Simulation summary

We ran DD-PBE0 on HSE06 geometries on Bi on Si's site next to a vacancy of Si in diamond cubic Si (Fd-3m) (charge 0, spin 1/2, about Cs symmetry, nucleus: Si with 3 Si at 2.34 to 2.35 Å and 1 Bi at 2.71 Å, 4.57 Å from the atom with the most spin) (remark: the ground state is unsure; may be spin-contaminated) and found that its Voronoi spin population of the atom is -0.060 electrons.

We ran DD-PBE0 on HSE06 geometries on a Lu substitutional on Hf in HfO2 (Pca21, orthorhombic) (charge 0, spin 1/2, about C1 symmetry, nucleus: Hf with 7 O at 2.03 to 2.21 Å, 2.18 Å from the atom with the most spin) (remark: a lower, rearranged state exists; the defect's images may have set the spin's place; the electron may be partly the host's own) and found that its Voronoi spin population of the atom is -0.018 electrons.

We ran r²SCAN on HSE06 geometries on substitutional Ag in cubic diamond (C) (charge -2, spin 1/2, about Cs symmetry, nucleus: C with 3 C at 1.48 to 1.49 Å and 1 Ag at 1.91 Å, with the most spin) and found that its Voronoi spin population of the atom is 0.350 electrons.

When Cl on O's site next to F on O's site in monoclinic ZrO2 (P21/c) (charge -1, spin 1/2, on the O site with 3 Zr at a mean 2.09 Å and the O site with 3 Zr at a mean 2.09 Å, about C1 symmetry, nucleus: Zr with 6 O at 2.09 to 2.37 Å and 1 Cl at 2.49 Å, with the most spin) is calculated with HSE06 (remark: this charge is never the stable one), the Voronoi spin population of the atom is 0.330 electrons, the s-orbital spin population in the atom's PAW sphere is 0.027 electrons, the p-projected spin magnetization within the atom's PAW sphere is 0.001 electrons and the d-projected spin magnetization within the atom's PAW sphere is 0.241 electrons.

We ran PBEsol on HSE06 geometries on Hf on Si's site next to N on O's site in alpha-quartz SiO2 (P3221) (charge +2, spin 1/2, about C1 symmetry, nucleus: Si with 4 O at 1.58 to 1.74 Å, 2.74 Å from the atom with the most spin) and found that its Voronoi spin population of the atom is 0.004 electrons.

We ran r²SCAN on HSE06 geometries on a complex of a Hf substitutional on Si and Si on the N site in beta-Si3N4 (P63/m, hexagonal) (charge 0, spin 1/2, on the N site with 3 Si at a mean 1.74 Å, about C1 symmetry, nucleus: Si with 1 N at 2.03 Å and 2 Si at 2.34 to 2.35 Å, part of the defect and with the most spin) and found that its Voronoi spin population of the atom is 0.414 electrons.

We ran DD-PBE0 on HSE06 geometries on C on Al's site next to F on O's site in alpha-Al2O3 (R-3c) (charge +3, spin 1/2, about C1 symmetry, nucleus: Al with 6 O at 1.83 to 2.00 Å, 1.88 Å from the atom with the most spin) and found that its Voronoi spin population of the atom is -0.009 electrons.

When a complex of an Al substitutional on Si and an O vacancy defect in HfSiO4 (I41/amd, tetragonal) (charge 0, spin 1/2, about Cs symmetry, nucleus: Hf with 7 O at 2.06 to 2.21 Å, 3.05 Å from the atom with the most spin) is calculated with DD-PBE0 on HSE06 geometries, the Voronoi spin population of the atom is 0.088 electrons.

When a complex of a Mg substitutional on Ga and an O substitutional on P in 3C-GaP (charge -1, spin 1/2, about Cs symmetry, nucleus: Ga with 4 P at 2.36 to 2.37 Å, 3.9 Å from the atom with the most spin) is calculated with PBEsol on HSE06 geometries, the Voronoi spin population of the atom is 0.019 electrons.

When Cr on Hf's site in HfZrO4 (Pc) (polar orthorhombic phase, Hf and Zr in alternate (001) planes, charge 0, spin 1, about C1 symmetry, nucleus: Zr with 7 O at 2.04 to 2.33 Å, 3.34 Å from the atom with the most spin) is calculated with r²SCAN on HSE06 geometries, the Voronoi spin population of the atom is 0.005 electrons.

When a complex of a Cl substitutional on C and a vanadium substitutional on Si in 4H-SiC (P63mc, hexagonal) (4H polytype, charge 0, spin 1, on the quasi-cubic site of C and the quasi-cubic site of Si, about Cs symmetry, nucleus: V with 4 C at 1.98 to 2.46 Å and 1 Cl at 2.35 Å, part of the defect and with the most spin) is calculated with HSE06, the Voronoi spin population of the atom is 1.821 electrons, the s-orbital spin population in the atom's PAW sphere is 0.014 electrons, the p-projected spin magnetization within the atom's PAW sphere is 0.005 electrons and the d-projected spin magnetization within the atom's PAW sphere is 1.750 electrons.

When a complex of an Al substitutional on Y and a Hf substitutional on Y in cubic Y2O3 (charge 0, spin 1/2, on the Y site with 6 O at a mean 2.28 Å and the Y site with 6 O at a mean 2.28 Å, about C1 symmetry, nucleus: Y with 6 O at 2.24 to 2.38 Å, 3.79 Å from the atom with the most spin) is calculated with DD-PBE0 on HSE06 geometries, the Voronoi spin population of the atom is 0.112 electrons.